Calculated properties

compound & symmetry & observed & functional & result \\
\hline
strontium magnesium arsenide (SrMg₂As₂) & P-3m1 & - & r²SCAN+rVV10 & density 3.83 g/cm³; energy above competing phases -130 meV/atom; cohesive energy 3.50 eV/atom \\
Na2BaO & P4/nmm & - & r²SCAN+rVV10 & density 2.89 g/cm³; cohesive energy 3.18 eV/atom; states at Fermi level 0.262 per eV per atom \\
kotoite (magnesium orthoborate) & - & density = 3.11 g/cm³ (kotoite) & DFT-r2SCAN & density 3.10 g/cm³; energy above competing phases -11 meV/atom; cohesive energy 6.03 eV/atom \\
sodium titanium tantalum sulfide (NaTiTaS₄) & P2/m & - & DFT-PBEsol & density 4.58 g/cm³; states at Fermi level 0.52 per eV per atom \\
strontium platinum phosphide (SrPt₃P) & P4/nmm & - & DFT-r2SCAN & density 12.68 g/cm³; energy above competing phases -31 meV/atom; cohesive energy 5.38 eV/atom; states at Fermi level 0.44 per eV per atom \\
Cs2NaGaF6 & Fm-3m & - & DFT-r2SCAN & density 4.81 g/cm³; energy above competing phases 7 meV/atom; cohesive energy 4.12 eV/atom \\
actinium magnesium aluminum sulfide (Ac₃MgAlS₇) & P6₃ & - & DFT-r2SCAN & density 5.31 g/cm³; energy above competing phases -29 meV/atom; cohesive energy 5.24 eV/atom \\
lead thorium selenide (PbThSe) & P4/nmm & - & DFT-r2SCAN & density 10.36 g/cm³; energy above competing phases -27 meV/atom; cohesive energy 5.03 eV/atom; states at Fermi level 0.30 per eV per atom \\
intermetallic La₂Os₃Al & R-3m & - & DFT-r2SCAN & density 12.50 g/cm³; energy above competing phases 85 meV/atom; cohesive energy 6.16 eV/atom; states at Fermi level 0.76 per eV per atom \\
As₇CsK₂P₄ & P1 & - & r²SCAN+rVV10 & density 3.39 g/cm³; energy above competing phases 43 meV/atom; cohesive energy 3.05 eV/atom \\
intermetallic Li₂CaTl & Fm-3m & - & DFT-r2SCAN & density 4.92 g/cm³; energy above competing phases 8 meV/atom; cohesive energy 2.13 eV/atom; states at Fermi level 0.63 per eV per atom \\
InTeI & Pmn21 & InTeI (monoclinic, P21/c): density = 5.07 g/cm³ (experimental density, not X-ray) & r²SCAN+rVV10 & density 5.22 g/cm³; energy above competing phases -22 meV/atom; cohesive energy 2.73 eV/atom \\
hexagonal cesium magnesium chloride & P6₃/mmc & density = 3.09 g/cm³ (hexagonal, CsNiCl3 type, single crystal, X-ray density) & DFT-r2SCAN & density 3.07 g/cm³; energy above competing phases -33 meV/atom; cohesive energy 3.52 eV/atom \\
potassium copper aluminum hydride (K₂CuAlH₆) & Fm-3m & - & DFT-r2SCAN & density 2.66 g/cm³; energy above competing phases 105 meV/atom; cohesive energy 2.47 eV/atom; states at Fermi level 0.06 per eV per atom \\
sodium gallium nitride (Na₄Ga₇N₆) & P3m1 & - & DFT-r2SCAN & density 4.12 g/cm³; cohesive energy 3.50 eV/atom; states at Fermi level 0.168 per eV per atom \\
B₅Ge₂Li₅O₂₀Ti₃ & C2 & - & DFT-r2SCAN & density 3.18 g/cm³; energy above competing phases 48 meV/atom; cohesive energy 5.95 eV/atom \\